Calculated properties

[DFT (PBEsol)] Pb5CdSeTe5 in P3m1, -0.8% (0001) biaxial strain: reciprocal of the direction-averaged inverse hole effective mass = 0.186 m_0, E(ε) − E(0) = 0.826 meV atom⁻¹, average in-plane stress (σxx + σyy)/2 (tensile > 0) = -0.510 GPa